First-principles data

Sc6Bi3TeSe2 (space group C2/m) / TM / density of states within about 0.4 eV of the Fermi level: 0.512 states/eV per atom